HSE06 hybrid DFT run on BaIn2 in Imma, +1.5% biaxial strain in the (001) plane finished: theoretical bandgap energy = 0.00 eV
HSE06 hybrid DFT run on Zr2Co2Sn in Cmmm (remark: doubtful: it relaxed to a cell whose proportions differ from the given one's by over 8%) finished: theoretical bandgap energy = 0.00 eV
HISS run on LiCu6Ge in P-6m2, on the lattice of PdCu6Ge finished: theoretical bandgap energy = 0.00 eV
HSE06 hybrid DFT run on CsCl-type RhIn, -2% biaxial strain in the (001) plane finished: theoretical bandgap energy = 0.00 eV